First-principles data

Q: What does HSE06 hybrid DFT give for Sr4Rh2Au2CN (space group I4/mmm, no. 139)?
A: The energy of formation is -0.53 eV/atom.

Task: estimate the DFT (PBEsol) result for the (110) surface of MgCdTe2 (space group Pmn21) (11.9 Å film).
Answer: electron affinity 3.78 eV